Simulation summary

the reaction AlI3* + CuI* → AlI4* + Cu* on Al/Cu-terminated θ-CuAl2(101) | rev-vdW-DF2 (remark: this method missed its lab check; further bonds break past the saddle; the top lies below the separated reactants or products) | E_TS − E_IS, with the reactants adsorbed separately as the initial state 0.45 eV
cubic GaAs (gallium monoarsenide) (#216), substitutional Sn on the Ga site at the Ga-core vacancy-type Frank partial, b = 1/3⟨111⟩, line direction ⟨110⟩, stacking fault on (111), lowest-energy core structure found, one defect per 16.0 Å of dislocation line | r²SCAN (remark: not checked against measurements; includes the potential of a charged line, which depends on the cell) | core-site defect level (+1/-1) above bulk E_v 0.66 eV
A-lanthanum(III) oxide, substitutional Sb on the La site, spin magnetic moments of 0 and 1 μB in charge states +2 and +1, respectively, metastable in charge state +1 | DD-r2SCAN + one-dimensional multiphonon theory with HSE06 coupling (remark: one charge is never the lowest (negative U); one vibration describes it poorly; the host also self-traps holes; depends on where the coupling is taken; such values missed their lab check badly, and real capture can be far faster) | direct nonradiative multiphonon hole capture cross section at T = 300 K, initial charge state +1 3.2e-22 cm²
amorphous gallium zinc oxide with an atomic Ga:Zn ratio of 5:1, Ga atom (bonded to 4 O; 3.96 Å from the defect) at an O vacancy with one H 2.2 Å away (charge -1; as H on metal; the missing O was bonded to 2 Ga and 1 Zn; the metals nearest to the vacant site are Ga at 1.4 Å, Ga at 1.6 Å, Zn at 2.4 Å, Ga at 2.7 Å and Zn at 3.1 Å) | r²SCAN (remark: such values missed their lab check; a learned potential made the glass; metals trap two of the electrons) | ⁷¹Ga quadrupolar coupling constant C_Q -24.5 MHz | asymmetry η_Q of the quadrupole coupling tensor 0.33
oxidation of the Si-Si bond in the silicon cluster model SiF3-SiH2SiH3 by H2O2 in aqueous solution, 3 additional explicit water molecules, 1 M etchant, stepwise oxidation | ωB97M-V/SMD//B3LYP-D4 (remark: this method missed its lab check) | electronic energy of the pre-reaction complex with respect to the separated reactants -29.0 kJ/mol | relative electronic energy of TS1 (Si–O bond forming, separated reactants = 0) -26.3 kJ/mol | E_el(INT1, adduct) − E_el(separated reactants) -29.7 kJ/mol | electronic energy of the hydrogen-transfer transition state (TS2) referenced to the infinitely separated reactants -24.5 kJ/mol | electronic energy change on forming the second intermediate (an adduct) from the isolated reactants -30.1 kJ/mol | electronic energy of the third transition state relative to the separated reactants (Si-O forms, Si-Si breaks, O-O breaks and H transfer) 2.8 kJ/mol
tetragonal Ru2Al3 (#139), freestanding 0.47-nm-diameter nanowire oriented along the [100] direction, modeled as a periodic Al2Ru2 cell of 4 atoms | PBEsol on rescaled r2SCAN geometries (remark: not checked against measurements) | excess energy with respect to bulk at 0 K with metallic ruthenium as the reference for surplus atoms 1.970 eV per atom | surface energy per nominal area at 0 K (excess atoms referenced to Ru metal) 2.77 J/m2
initial complex of InF3 with Ga(CH3)3 on the gas-phase ligand-exchange pathway to In(CH3)F2 + Ga(CH3)2F, multiplicity: singlet | ωB97X-D3(BJ) | ΔS with respect to the free reactants at 298 K and 1 bar -140.5 J/(mol K) | overall charge on the first reactant's atoms by Hirshfeld (stockholder) partitioning -0.28 e
wurtzite aluminium nitride (#186), substitutional S on the N site complexed with substitutional O on the N site, charge +1, spin 1/2, about C1 symmetry, nucleus: Al with 3 N at 1.88 to 1.91 Å and 1 O at 2.04 Å, 2.69 Å from the atom with the most spin | DD-PBE0 on HSE06 geometries (remark: this charge is never the stable one; the isotropic part lacks core polarization) | isotropic ²⁷Al HFCC 116 MHz | b(²⁷Al) = (A_∥ − A_iso)/2 16.3 MHz